DFT results

compound & symmetry & functional & result \\
\hline
ordered Cs₀.₅Rb₀.₅YbBi & P4mm, No. 99 & r2SCAN+rVV10 shifted to the HSE06 gap & calculated E_onset − E_g 0.13 eV; direct absorption onset at α = 10 μm⁻¹ 1.77 eV; α at 589 nm (direct transitions only) 15 per μm; ideal solar conversion efficiency of a 0.5 micron thick PV cell without phonon-assisted absorption 29.2 % \\
VNiPd14 & P4/mmm & r²SCAN & nearest-neighbour spacing d(Pd–Pd) 2.69 Å; nearest-neighbour V–Pd distance 2.69 Å; nearest-neighbour Ni–Pd distance 2.70 Å \\
Cu₅Au₄Zn₂ & P2/m, No. 10 & r²SCAN & reflectivity (450 nm) 54 %; reflectivity (550 nm) 61 %; reflectivity (633 nm) 75 %; reflectivity (650 nm) 77 % \\
MgTe & Fm-3m & r2SCAN+rVV10 & energy separation ΔE to the next valence band 0.00 eV \\